Calculated properties

When thortveitite-type In2Si2O7 is calculated with GGA-PBE (remark: doubtful), the hole conductivity effective mass (directional harmonic mean) is 2.057 mₑ.